Simulation summary

We ran r2SCAN on AgNCO (Pm) (remark: doubtful: it includes the strain energy of another functional's geometry) and found that its energy difference ΔE with respect to the Cmcm ordered configuration is 54.29 meV/atom.